{"formula": "LaRuGe", "sg": "P4/nmm, tetragonal", "xc": "DFT (LDA)", "remark": "doubtful: it includes the strain energy of another functional's geometry", "enthalpy of formation [eV atom⁻¹]": -0.7}
{"formula": "Heusler HfPd2Sn", "sg": "Fm-3m", "xc": "DFT-r2SCAN", "enthalpy of formation [eV atom⁻¹]": -0.7}
{"formula": "Nb3Si2", "sg": "P4/mbm", "case": "Zn substituting for Nb (6-fold site), 1 in 18", "xc": "GAM", "remark": "doubtful: it includes the strain energy of another functional's geometry", "substitution energy [eV]": 3.1}
{"formula": "W3Ir2Ni", "sg": "Amm2, orthorhombic", "xc": "DFT-HSE06", "DOS within ~0.4 eV of E_F [states/eV per atom]": 0.557}
{"formula": "SrPtWO6", "sg": "P312, trigonal", "case": "(11-20) surface plane, t_film = 10.5 Å", "xc": "DFT-HSE06", "remark": "doubtful: a missing or small moment may come from starting with too little spin, or none", "E_vac − E_VBM [eV]": 6.8}
{"formula": "HfSi2C3", "sg": "Imm2, orthorhombic", "xc": "HLE16", "remark": "doubtful", "average ε_∞": 9.055, "n_∞ (orientational average)": 3.009}
{"formula": "Ti5C4O", "sg": "R-3m, rhombohedral", "case": "chlorine dopant on a carbon site (ClC) (site 1 of 2), 1 in every 16 substituted", "xc": "DFT-r2SCAN", "DOS within ~0.4 eV of E_F [states/eV per atom]": 0.310}
{"formula": "IrRh2Al3", "sg": "P4/mmm", "xc": "DFT-PBEsol", "lowest optical-branch frequency at the BZ center (negative for an imaginary mode) [cm⁻¹]": 103.3}